Calculated properties

Within r2SCAN+rVV10, PbO·2H₂O (Cmc2₁) is found to have a mass per unit volume of 4.73 g/cm³, a formation energy with respect to competing phases of 71 meV atom⁻¹ and a cohesive energy per atom of 3.67 eV per atom.
Ti₃Ni₈In₅ (Pm3̄m) was studied in r2SCAN meta-GGA, where its mass per unit volume equals 8.63 g/cm³, its formation energy with respect to competing phases equals 55 meV atom⁻¹, its cohesive energy per atom equals 4.26 eV per atom and its density of states at the Fermi energy equals 0.60 per eV per atom.
CsIr2O6 (Fd-3m) was studied in DFT (PBE), where its mass per unit volume equals 7.63 g/cm³, its formation energy with respect to competing phases equals -123 meV atom⁻¹, its cohesive energy per atom equals 4.74 eV per atom and its density of states at the Fermi energy equals 0.80 per eV per atom.
Within HSE06 hybrid DFT, CaSm₂BeO₅ (Pmc2₁) is found to have a mass per unit volume of 6.73 g/cm³ and a formation energy with respect to competing phases of 10 meV atom⁻¹.
Within r2SCAN+U, LaYCoAlO₆ (P1̄) (no spin) is found to have a mass per unit volume of 6.41 g/cm³.
Within r2SCAN+rVV10, BaHAt (R3̄m) is found to have a mass per unit volume of 5.27 g/cm³ and a formation energy with respect to competing phases of 200 meV atom⁻¹.
ordered Na₀.₅Li₀.₅MgN (P4/nmm) was studied in r2SCAN meta-GGA, where its mass per unit volume equals 2.42 g/cm³, its formation energy with respect to competing phases equals 110 meV atom⁻¹ and its cohesive energy per atom equals 3.16 eV per atom.
Within r2SCAN meta-GGA, TlTaF₆ (Fm3̄m) is found to have a mass per unit volume of 3.95 g/cm³ and a cohesive energy per atom of 5.09 eV per atom.